Simulation summary

At the r²SCAN+rVV10 level, Cs$_2$LiSb$_2$Sc (Ibam) shows a cesium electric field gradient (V$_{zz}$) of -1.08 ×10²¹ V/m², an electric field gradient asymmetry η at the cesium nucleus of 0.60, a Cs NQCC (absolute value) of 0.089 MHz, a highest pure quadrupole resonance frequency of cesium of 0.018 MHz, a lithium electric field gradient (V$_{zz}$) of 0.084 ×10²¹ V/m² and an electric field gradient asymmetry η at the lithium nucleus of 0.62. According to r2SCAN meta-GGA, EuFe$_2$Si$_2$ (I4/mmm) has a silicon electric field gradient (V$_{zz}$) of 2.47 ×10²¹ V/m² and an electric field gradient asymmetry η at the silicon nucleus of 0.04. At the r2SCAN meta-GGA level, VMo2Ge (P42/mmc) shows a vanadium electric field gradient (V$_{zz}$) of -0.05 ×10²¹ V/m², an electric field gradient asymmetry η at the vanadium nucleus of 0.00, a V NQCC (absolute value) of 0.069 MHz, a highest pure quadrupole resonance frequency of vanadium of 0.015 MHz, a molybdenum electric field gradient (V$_{zz}$) of 4.24 ×10²¹ V/m² and an electric field gradient asymmetry η at the molybdenum nucleus of 0.53. According to r2SCAN meta-GGA, Al$_2$Cu$_9$Zn (P4/mmm) has an aluminum electric field gradient (V$_{zz}$) of -0.09 ×10²¹ V/m², an electric field gradient asymmetry η at the aluminum nucleus of 0.00, an Al NQCC (absolute value) of 0.311 MHz and a highest pure quadrupole resonance frequency of aluminum of 0.093 MHz. At the r2SCAN meta-GGA level, BaF$_6$LiSc (P-31c) shows a fluorine electric field gradient (V$_{zz}$) of 1.79 ×10²¹ V/m² and an electric field gradient asymmetry η at the fluorine nucleus of 0.29. At the r²SCAN+rVV10 level, BeCl$_4$InK (P2$_1$/m) shows a potassium electric field gradient (V$_{zz}$) of -1.33 ×10²¹ V/m², an electric field gradient asymmetry η at the potassium nucleus of 0.51, a K NQCC (absolute value) of 1.95 MHz, a highest pure quadrupole resonance frequency of potassium of 1.01 MHz, a beryllium electric field gradient (V$_{zz}$) of -0.04 ×10²¹ V/m² and an electric field gradient asymmetry η at the beryllium nucleus of 0.11. According to r2SCAN meta-GGA, La2Pt4CuSn3 (P-4m2) has a lanthanum electric field gradient (V$_{zz}$) of -3.16 ×10²¹ V/m², an electric field gradient asymmetry η at the lanthanum nucleus of 0.33, a La NQCC (absolute value) of 15.7 MHz, a highest pure quadrupole resonance frequency of lanthanum of 3.34 MHz, a copper electric field gradient (V$_{zz}$) of 2.63 ×10²¹ V/m² and an electric field gradient asymmetry η at the copper nucleus of 0.00. According to r²SCAN+U, CaFe4(PO4)4 (P1) has a calcium electric field gradient (V$_{zz}$) of 5.42 ×10²¹ V/m², an electric field gradient asymmetry η at the calcium nucleus of 0.57, a Ca NQCC (absolute value) of 5.35 MHz and a highest pure quadrupole resonance frequency of calcium of 1.11 MHz. According to r2SCAN meta-GGA, Cd$_3$O$_6$S (P-1) has a sulfur electric field gradient (V$_{zz}$) of 0.54 ×10²¹ V/m², an electric field gradient asymmetry η at the sulfur nucleus of 0.93, a S NQCC (absolute value) of 0.902 MHz and a highest pure quadrupole resonance frequency of sulfur of 0.512 MHz. At the r2SCAN meta-GGA level, Li2YScAg2In2 (P-4m2) shows a lithium electric field gradient (V$_{zz}$) of 0.00 ×10²¹ V/m², an yttrium electric field gradient (V$_{zz}$) of -0.23 ×10²¹ V/m², an electric field gradient asymmetry η at the yttrium nucleus of 0.00, a scandium electric field gradient (V$_{zz}$) of 0.23 ×10²¹ V/m², an electric field gradient asymmetry η at the scandium nucleus of 0.00 and a Sc NQCC (absolute value) of 1.21 MHz. At the r²SCAN+rVV10 level, Br$_3$CaK (Pnma) shows a potassium electric field gradient (V$_{zz}$) of -0.75 ×10²¹ V/m², an electric field gradient asymmetry η at the potassium nucleus of 0.47, a K NQCC (absolute value) of 1.10 MHz, a highest pure quadrupole resonance frequency of potassium of 0.567 MHz, a calcium electric field gradient (V$_{zz}$) of 0.34 ×10²¹ V/m² and an electric field gradient asymmetry η at the calcium nucleus of 0.21. According to r2SCAN meta-GGA, Ca2Pd2Pt2As3 (I-4m2) has a calcium electric field gradient (V$_{zz}$) of -0.30 ×10²¹ V/m², an electric field gradient asymmetry η at the calcium nucleus of 0.13, a Ca NQCC (absolute value) of 0.300 MHz and a highest pure quadrupole resonance frequency of calcium of 0.064 MHz. According to r²SCAN+rVV10, NaPaS$_3$ (R-3) has a sulfur electric field gradient (V$_{zz}$) of 0.72 ×10²¹ V/m², an electric field gradient asymmetry η at the sulfur nucleus of 0.48, a S NQCC (absolute value) of 1.21 MHz and a highest pure quadrupole resonance frequency of sulfur of 0.631 MHz. At the r2SCAN meta-GGA level, Al$_2$NbRu$_3$ (P4/mmm) shows a niobium electric field gradient (V$_{zz}$) of 1.96 ×10²¹ V/m², an electric field gradient asymmetry η at the niobium nucleus of 0.00, a Nb NQCC (absolute value) of 15.2 MHz, a highest pure quadrupole resonance frequency of niobium of 2.53 MHz, an aluminum electric field gradient (V$_{zz}$) of -0.37 ×10²¹ V/m² and an electric field gradient asymmetry η at the aluminum nucleus of 0.00. At the r²SCAN+rVV10 level, CsI$_5$In$_4$ (C2/m) shows a cesium electric field gradient (V$_{zz}$) of 2.86 ×10²¹ V/m², an electric field gradient asymmetry η at the cesium nucleus of 0.69, a Cs NQCC (absolute value) of 0.237 MHz and a highest pure quadrupole resonance frequency of cesium of 0.048 MHz. At the r²SCAN+rVV10 level, Ba$_8$PtRh$_3$ (R-3m) shows a rhodium electric field gradient (V$_{zz}$) of -3.16 ×10²¹ V/m² and an electric field gradient asymmetry η at the rhodium nucleus of 0.04.